| formula | symmetry | system | method | remark | result |
|---|---|---|---|---|---|
| (10-14) facet of MgCl2 | - | ligand transfer Cl* + Hhfac → hfac* + HCl, which hands hfac to a top Mg atom (originally bonded to 5 Cl), periodic surface cell, 1.56 nm² in area | RPBE//r2SCAN+rVV10 | not checked against measurements | E_ads before reaction (negative = bound) 0.18 eV; energy of the separated products relative to the separated reactants 0.57 eV; ΔE from separated reactants to adsorbed products, prior to desorption 0.67 eV; desorption energy of the product molecule -0.10 eV |
| Ni2NbSn intermetallic | Fm-3m | r2SCAN-optimized geometry | r2SCAN + Boltzmann transport with a constant mean free path | this method missed its lab check; the lattice has imaginary phonons at 295 K in one or more functionals | Hall carrier density at 295 K from the absolute value of the average Hall coefficient 1.97 ×10²² cm⁻³; Hall mobility μ_H at 295 K per nanometer of mean free path 2.68 cm²/(V s) |